Computed values

The reaction N-H* + AlH3(NEtMe2) → N-AlH2(NEtMe2)* + H2 (first ligand exchange) on AlN(10-10), with one NH2 on each top Al and one H on each top N (0.93 nm² cell) was studied in HSE06-D3(BJ)//r²SCAN+rVV10, where its slab LUMO energy relative to vacuum after the reaction step (any gaseous product removed) equals -0.70 eV.
The reaction N-Ta(NtBu)(NEt2)2* + N2H4 → N-Ta(NtBu)(NEt2)(NHNH2)* + HNEt2 (co-reactant's ligand exchange; following N-H* + Ta(NtBu)(NEt2)3 → N-Ta(NtBu)(NEt2)2* + HNEt2; the grafted Ta is bonded to one NH of the surface) on NH2/NH-terminated β-Si3N4(0001) (6.0 and 6.0 nm⁻², respectively) (1.50 nm² cell) was studied in HSE06-D3(BJ)//r²SCAN+rVV10, where its slab LUMO energy relative to vacuum after the reaction step (any gaseous product removed) equals -0.88 eV.
Within HSE06-D3(BJ)//r²SCAN+rVV10, the reaction O-AlMeCl* + H2O → O-AlCl(OH)* + CH4 (co-reactant's ligand exchange; following O-H* + AlMe2Cl → O-AlMeCl* + CH4; the grafted Al is bonded to one O and one OH of the surface) on OH-terminated amorphous HfO2 (6.7 OH nm⁻²) (1.19 nm² cell) (remark: one patch of a glass that a learned potential made) is found to have a slab LUMO energy relative to vacuum after the reaction step (any gaseous product removed) of -1.48 eV.